Simulation summary

- free-standing (011) slab of polar orthorhombic (Pca21) ZrO₂ with 8 cation layers, 38 Å² surface cell with 3 O chemisorbed on each side in a peroxide configuration, polar along [001]: r²SCAN+rVV10 (remark: not checked against measurements) average bond length in cation layer 1 from the positive polar surface 2.169 Å, average bond length in cation layer 2 from the positive polar surface 2.140 Å, average bond length in cation layer 3 from the positive polar surface 2.128 Å, average bond length in cation layer 4 from the positive polar surface 2.131 Å, average bond length in cation layer 5 from the positive polar surface 2.130 Å, average bond length in cation layer 6 from the positive polar surface 2.129 Å
- freestanding (111)-oriented monoclinic HfO₂ (P21/c) thin film with a thickness of 8 cation layers, without adsorbed species: r²SCAN+rVV10 (remark: not checked against measurements) mean cation–anion bond length in cation layer 1 (numbered from the surface, average of the two faces) 2.100 Å, mean cation–anion bond length in cation layer 2 (numbered from the surface, average of the two faces) 2.122 Å, mean cation–anion bond length in cation layer 3 (numbered from the surface, average of the two faces) 2.124 Å, mean cation–anion bond length in cation layer 4 (numbered from the surface, average of the two faces) 2.125 Å
- a free-standing (-101) film of 8 cation layers cut from monoclinic (P21/c) Hf0.5Zr0.5O2, Hf and Zr in alternate planes, with 3 × (O added as a peroxide) on each face per 35 Å² cell: r²SCAN+rVV10 (remark: not checked against measurements) mean cation–anion bond length in cation layer 1 (numbered from the surface, average of the two faces) 2.147 Å, mean cation–anion bond length in cation layer 2 (numbered from the surface, average of the two faces) 2.143 Å, mean cation–anion bond length in cation layer 3 (numbered from the surface, average of the two faces) 2.132 Å, mean cation–anion bond length in cation layer 4 (numbered from the surface, average of the two faces) 2.134 Å